Computed values

When Ba2 O6 Ru1 Zn1 in Fm-3m, No. 225 is calculated with PBEsol (remark: not the ground state; without LO-TO splitting), the highest Γ-point phonon frequency is 717 cm^-1.
We ran RS-DDH on β-cristobalite SiO$_2$ in I-42d, No. 122 and found that its computed electronic band gap is 10.21 eV. In experiments on SiO2 (amorphous, fused silica), the band gap is 9.0 eV (298 K).
We ran LDA on Nb5 Pb1 in Cmmm, No. 65 and found that its density of states within about 0.2 eV of the Fermi energy is 0.846 states/eV per atom.
We ran LDA on MgCdZn3O5 in R3m and found that its computed minimum direct energy gap is 0.498 eV.